Computed values

| crystal | case | theory | remark | result |
|---|---|---|---|---|
| O2* → 2 O* on CO-precovered Ru(0001) (5.9 CO/nm²) | cell cross-section 1.02 nm^2 | harmonic transition-state theory on optB88-vdW//rev-vdW-DF2 | the same calculation in rev-vdW-DF2 missed its lab check on clean surfaces' barriers; an adsorbed state may be short-lived; no saddle, as the path falls straight to the products | log10 of the forward rate constant in s⁻¹ (200 °C) 12.0; log10 of the forward rate constant in s⁻¹ (300 °C) 12.1; log10 of the forward rate constant in s⁻¹ (400 °C) 12.2 |
| dissociation of adsorbed SiCl2F2 into adsorbed SiCl2F and F on Ni/Si-terminated NiSi(010) (b < a < c setting) | - | rev-vdW-DF2 | not checked against measurements | reaction energy (each species adsorbed separately) -0.95 eV |
| amorphous InZnO_x (In/Zn = 1/3) | Zn atom (bonded to 4 O; 3.51 Å from the defect) at an O vacancy holding two H (charge 0; as two H on metals; the missing O was bonded to 3 In and 1 Zn; nearest metals In at 1.7 Å, Zn at 2.3 Å, In at 2.4 Å, In at 2.7 Å and In at 3.6 Å) | HSE06 on r²SCAN geometries | such values missed their lab check; a learned potential made the glass | quadrupole coupling C_Q of ⁶⁷Zn -12.8 MHz |
| w-aluminum nitride | yttrium–yttrium complex (Y_Al–Y_Al), charge -1, spin 1/2, about Cs symmetry, nucleus: N with 4 Al at 1.87 to 1.94 Å, 3.64 Å from the atom with the most spin | PBEsol on HSE06 geometries | - | isotropic ¹⁴N hyperfine coupling a 24.6 MHz; axial ¹⁴N hyperfine coupling b (A∥ = a + 2b) 0.70 MHz; net spin on the atom (in its Voronoi cell) 0.037 electrons |